Calculated properties

Q: What does transition-state theory on rev-vdW-DF2//r2SCAN+rVV10 give for the reaction PhCOOH → C7H5O2* + H* (by O-H scission, opening one of the surface's Si-O bonds; PhCOOH = benzoic acid) on amorphous SiO2 with 4.1×10¹⁴ OH/cm² (supercell area 1.45 nm², p_gas = 10 Pa) (remark: this method missed its lab check on sticking probabilities; one patch of a glass that a learned potential made; the product can fall back, so it assumes a further step that takes 1 s; the slab has a lower form; with estimated vibrations)?
A: The lg(r_net / s⁻¹) per site, competing pathways excluded, T = 150 °C is -9.2, the lg(r_net / s⁻¹) per site, competing pathways excluded, T = 250 °C is -9.8, the lg(r_net / s⁻¹) per site, competing pathways excluded, T = 350 °C is -10.4 and the lg(r_net / s⁻¹) per site, competing pathways excluded, T = 450 °C is -10.8.